Formula & Case & Functional & Remark & log10 of the forward rate coefficient in s⁻¹ at 200 °C & log10 of the forward rate coefficient in s⁻¹ at 300 °C & log10 of the forward rate coefficient in s⁻¹ at 400 °C \\
\hline
reaction Ru(PhEt)(chd)* → Ru(chd)* + PhEt* on Ru(0001) precovered with 0.6 PhEt per nm² & 1.59 nm² cell, PhEt: ethylbenzene, chd: 1,3-cyclohexadiene & harmonic transition-state theory on RPBE//rev-vdW-DF2 & DFT didn't follow the whole path; may be too fast, as any rise to the separated fragments isn't counted; the reactant is unbound in this method, so this means little & -0.5 & 1.8 & 3.4 \\
decomposition of surface-bound MoOF to surface-bound MoF and O on Mo(110) already carrying 6.2 O adatoms per nm² & slab cell with a surface area of 1.12 nm² & harmonic transition-state theory on RPBE//rev-vdW-DF2 & the layer rearranges into a higher form than its reference, and a lower one may exist; may be too fast, as any rise to the separated fragments isn't counted & 5.2 & 6.5 & 7.5 \\